Calculated properties

| Crystal | Symmetry | Case | Method | Remark | (2+/0) transition level above the valence band [eV] | (2+/0) transition level below the conduction band [eV] |
|---|---|---|---|---|---|---|
| MgZnSeS | R3m | sulfur vacancy defect | DFT-HSE06 | further charges may be stable | 1.36 | 1.66 |